Task: estimate the strained cells' levels (r²SCAN, without spin-orbit coupling) result for SiTeS in P21/c.
Answer: holes' deformation potential 0.9 eV

Task: estimate the strained cells' levels (r²SCAN, without spin-orbit coupling) result for SnSiO$_{3}$ in R$\bar{3}$.
Answer: holes' deformation potential 4.8 eV